Computed values

* InSbTe2 (R3m): PET-OMat-S (machine-learned potential) (remark: without LO-TO splitting) highest-frequency Γ mode without LO–TO splitting 139 1/cm
* gallium, (010) surface slab, ~12 Å thick: HSE (remark: doubtful) density of states within about 0.2 eV of the Fermi energy 0.364 states/eV per atom
* CuSiAsS (R3m): HISS theoretical lowest direct bandgap 1.739 eV, orientationally averaged effective hole mass (harmonic average) 0.383 mₑ
* molybdenum mononitride (P6_3/mmc), Ta substitutional on Mo (site 2 of 2), sublattice concentration 1/16: GGA-PBEsol density of states within about 0.4 eV of the Fermi energy 0.382 states/eV per atom
* Zn2OSe(110) surface (I-42d), 5.4 Å thick: GGA-PBEsol theoretical lowest direct bandgap 1.637 eV
* Hg2Zn3S4Se (I-4m2), neutral Zn interstitial, 30-atom cell, from the pure elements: HSE defect formation enthalpy ΔHf 1.9 eV
* iridium platinum antimonide (IrPt3Sb8) (R-3), Bi substitutional on Sb (next to 3 Pt and 1 Sb), doped with 12.5% bismuth: r2SCAN+SOC (remark: doubtful) density of states within about 0.4 eV of the Fermi energy 0.384 states/eV per atom
* PbFCl-type BaFI(100) surface, 6.9 Å thick: GGA-PBEsol mean NN distance 2.883 angstrom, extent of the slab's atomic coordinates along the surface normal 4.934 angstrom, shortest interatomic distance 2.529 angstrom
* Mn4AlZn3 (Im-3m): LDA net magnetization 1.2 μ_B/atom
* Sr-Mg-Pd compound SrMg4Pd2 (P4_2/mnm), neutral Mg monovacancy, 28-atom cell, μi = μi(pure element): r²SCAN defect formation enthalpy ΔHf 1.4 eV
* Mg2Y3Au2AgIn(110) surface (Amm2), 7.7 Å thick: HSE E_vac − EF 3.4 eV
* Ca2PtAu (Amm2), (010) surface, 7.8 Å film: HSE (remark: doubtful: it includes the strain energy of another functional's geometry) surface energy 0.9 J/m^2
* cadmium indium selenide (I-42m), neutral In monovacancy (site 2 of 2), 28-atom simulation cell: AM05 total spin magnetic moment of the cell 1.001 μ_B, largest atomic spin magnetic moment 0.199 μ_B
* La-Sc-In compound LaSc2In3 (P4/mmm): r2SCAN+SOC E_form -0.6 eV/atom
* Sr-Ca-Zn-Ga compound SrCa2Zn2Ga2 (R-3m), (11-20) facet, 6.7 Å thick: LDA density of states within about 0.2 eV of the Fermi energy 0.876 states/eV per atom
* Cu2HgSnSeS3 (Cm): HSE volume per atom 22 Å³ per atom